DFT results

When an O atom (bonded to 2 In and 2 Zn; 2.70 Å from the defect) at an O vacancy (charge +2; the missing O was bonded to 2 In and 1 Zn; nearest metals Zn at 2.0 Å, In at 2.1 Å, In at 2.3 Å, Zn at 2.7 Å and Zn at 3.1 Å) in amorphous InGaZnO4 is calculated with r2SCAN (remark: such values missed their lab check; a learned potential made the glass), the C_Q(¹⁷O) is -2.69 MHz and the asymmetry η_Q of the quadrupole coupling tensor is 0.43.